{"compound": "SiO2 (amorphous, surface OH: 4.1 nm⁻²)", "system": "band of the symmetric N-C stretch of CH3 bonded to N (one mode per cell) at the reacting site after the step O-H* + SiMe3(NMe2) → O-SiMe2(NMe2)* + CH4, lateral cell size 1.5 nm²", "method": "r2SCAN+rVV10", "remark": "one small patch, and a learned potential made the glass; the product may have lower forms", "average bond length for the stretching mode [angstrom]": 1.473}
{"compound": "uncovered (110) face of molybdenum", "system": "band of the C-H stretch of CH3 bonded to In and Mo (the lower in wavenumber of 2 such; one mode per cell) at the reacting site after the step InMe3 → InMe2* + Me*, lateral cell size 1.1 nm²", "method": "r2SCAN+rVV10", "remark": "the product may have lower forms", "average bond length for the stretching mode [angstrom]": 1.137, "longitudinal Cartesian force constant between the bonded atoms [eV/Å²]": 20.6}
{"compound": "β-Si3N4(0001) with NH2 and NH coverages of 6.0 and 6.0 nm⁻²", "system": "band of the antisymmetric Si-N stretch of N bonded to Hf and two Si (one mode per cell) at the reacting site after the step N-H* + N-HfCl3* → (N)2HfCl2* + HCl (earlier: HfCl4 binds at N-H and loses Cl as HCl), lateral cell size 1.5 nm²", "method": "r2SCAN+rVV10", "remark": "the product may have lower forms", "average bond length for the stretching mode [angstrom]": 1.685, "longitudinal Cartesian force constant between the bonded atoms [eV/Å²]": 21.6}